Task: estimate the r2SCAN+rVV10 result for antipolar orthorhombic (Pbca) Hf0.5Zr0.5O2 with Lu on 18.8% of the cation sites and compensating vacancies on 4.69% of the O sites (stress-free, one quasi-random Hf13Zr13Lu6O61 cell) (remark: a more distorted form of the stress-free antipolar phase is lower).
Answer: effective coordination number of O 3.4 and average bond length l_av of O 2.149 Å

Task: estimate the PBEsol on HSE06 geometries result for the H_{i}–O_{i} complex in alpha-Al2O3 (space group R-3c) (charge 0, spin 1/2, about C1 symmetry, nucleus: O with 4 Al at 1.83 to 2.04 Å, 3.81 Å from the atom with the most spin) (remark: this charge is never the stable one).
Answer: Fermi contact hyperfine coupling a_iso of ¹⁷O -14.2 MHz, ¹⁷O anisotropic HFCC A_aniso (A∥ = A_iso + 2A_aniso) -5.87 MHz, C_Q(¹⁷O) 2.19 MHz and spin density integrated over the atom's Voronoi cell 0.034 electrons

Q: What does ωB97M-V//ωB97X-D3(BJ) give for the gas-phase dissociation Zn(dmae)2⁺ (rearranged) → Zn(dmae)⁺ + dmae (dmae: 2-dimethylaminoethoxo) (remark: not checked against measurements)?
A: The energy of dissociation at 0 K is 3.42 eV.

Q: What does HSE06 + Boltzmann transport with a constant mean free path give for Ni5Al3 (space group Cmmm) (structure optimized with r2SCAN, axes chosen so that b > a > c) (remark: the same calculation in r2SCAN missed its lab check)?
A: The apparent Hall density at T = 295 K based on the magnitude of the average R_H is 2.60 ×10²² cm⁻³ and the Hall mobility at 295 K normalized to a 1 nm mean free path is 1.87 cm²/(V s).

Q: What does r2SCAN-D4//ωB97X-D3(BJ) give for the gas-phase dissociative ionization e⁻ + Hf(vinyl)Cl3 → HfCl3 + C2H3⁺ + 2 e⁻ (remark: not checked against measurements)?
A: The minimum energy thermochemically required for the reaction at 0 K is 12.29 eV.

Task: estimate the HISS result for W_{Sn} in rutile SnO2 (space group P4_2/mnm) (N↑ − N↓ equivalent to 0 μB at q = +2 and 1 μB at q = +1) (remark: such values missed their lab check).
Answer: PL FWHM (0 K, hole capture, initial charge +1) 0.52 eV

Task: estimate the r2SCAN+rVV10 result for wurtzite Zn0.67Mg0.33O:Ce with 4.17% cation-site substitution and 4.17% of cation sites vacant for charge compensation (relaxed lattice parameters and positions (zero stress), one Zn28Mg16Ce2O48 SQS, no configurational averaging).
Answer: density ρ 4.776 g/cc, effective polar phonon frequency perpendicular to c 411 1/cm and effective polar phonon frequency (∥ c) 318 1/cm

Task: estimate the RPBE result for Cl_{i} in Ni (space group Fm-3m) (ferromagnetic state, in equilibrium with 1 bar HCl and 1 bar H2, in the absence of compound formation) (remark: not checked against measurements).
Answer: base-10 logarithm of the solid solubility of chlorine at 100 °C in atoms per matrix atom -81.2, base-10 logarithm of the solid solubility of chlorine at 400 °C in atoms per matrix atom -47.4 and base-10 logarithm of the solid solubility of chlorine at 800 °C in atoms per matrix atom -31.7

Q: What does optB86b-vdW give for a 4-layer MoS2 slab with stacking order AbA BcB CaC AbA (atomic planes listed from the bottom, A/B/C for anions and a/b/c for cations) (remark: not checked against measurements)?
A: The unit-cell parameter frozen at the single-layer value is 3.161 Å, the E_b per interface is 25.22 meV/Å^2, the dipole potential step (upper vacuum relative to lower vacuum) is -178.0 mV and the out-of-plane dipole moment per unit area P_2D (positive upward) is -1.576 pC/m.

Task: estimate the scalar-relativistic ωB97M-V result for an isolated pair of neutral Ar and In atoms (lowest electronic state found, relative to the separate atoms) (remark: not checked against measurements).
Answer: potential energy of interaction with the atoms 1.2 Å apart 67.03 eV, potential energy of interaction with the atoms 1.3 Å apart 46.64 eV, potential energy of interaction with the atoms 1.4 Å apart 32.47 eV, potential energy of interaction with the atoms 1.5 Å apart 22.60 eV, potential energy of interaction with the atoms 1.6 Å apart 15.76 eV and potential energy of interaction with the atoms 1.8 Å apart 7.752 eV

Task: estimate the DLPNO-CCSD(T)/CBS//B3LYP-D4 plus ωB97M-V/SMD solvation with no outer waters result for the binding of HF to [WO4]²⁻ in water to give [WO3F(OH)]²⁻ (remark: not checked against measurements, and ωB97M-V/SMD's mean absolute error on binding constants is 8.1 log units).
Answer: logarithm of the equilibrium constant (log_10 K) at 25 °C 3.1

Q: What does binary-encounter-Bethe (BEB) theory on Hartree-Fock orbitals with an ωB97M-V threshold give for gaseous BiMe (name: methylbismuth) (remark: not checked against measurements)?
A: The electron-impact ionization rate constant (Maxwellian EEDF, T_e = 2 eV) is 1.3e-15 m³/s, the electron-impact ionization rate constant (Maxwellian EEDF, T_e = 3 eV) is 6.3e-15 m³/s, the electron-impact ionization rate constant (Maxwellian EEDF, T_e = 5 eV) is 2.6e-14 m³/s and the electron-impact ionization rate constant (Maxwellian EEDF, T_e = 10 eV) is 9.2e-14 m³/s.

Q: What does r2SCAN give for an O vacancy near the interface of amorphous SiO2 on amorphous InGaZnO4 (model 2) (5.7 Å into the amorphous SiO2 from interface 2) (remark: one site in one model; one charge is only metastable; the same calculation in HSE06 missed its lab check)?
A: The +2/+1 CTL referenced to the VBM of amorphous InGaZnO4 is 1.81 eV, the +2/0 CTL referenced to the VBM of amorphous InGaZnO4 is 1.75 eV and the +1/0 CTL referenced to the VBM of amorphous InGaZnO4 is 1.70 eV.

Task: estimate the PBE0-D3(BJ)//ωB97X-D3(BJ) result for the gas-phase ion-pair formation e⁻ + ZrCl4(NMe3) → ZrCl4⁻ + NMe3⁺ + e⁻ (remark: not checked against measurements).
Answer: minimum energy thermochemically required for the reaction at 0 K 6.97 eV

Q: What does PBEsol on r2SCAN+rVV10 geometries give for NdScO3 perovskite (Pnma, cell relaxed at zero pressure, pseudocubic frame with a ≤ b ≤ c) (remark: not checked against measurements)?
A: The average a-axis dynamical effective charge of neodymium is 3.67 e, the average Nd Born charge Z* parallel to b is 4.14 e, the mean Born effective charge Z*_cc of Nd is 4.14 e, the average a-axis dynamical effective charge of scandium is 4.01 e, the average Sc Born charge Z* parallel to b is 4.06 e and the mean Born effective charge Z*_cc of Sc is 4.06 e.

Q: What does PBEsol on HSE06 geometries give for interstitial Zr in monoclinic ZrO2 (space group P21/c) (charge +1, spin 1/2, about C1 symmetry, nucleus: Zr with 7 O at 2.06 to 2.33 Å and 1 Zr at 2.57 Å, 2.57 Å from the atom with the most spin) (remark: hardly checked against measurements for such a metal; the orbital term is left out, and may be large; the isotropic part lacks core polarization)?
A: The Zr-91 spin-dipolar hyperfine constant A_dip (A∥ = A_iso + 2A_dip) is 2.56 MHz.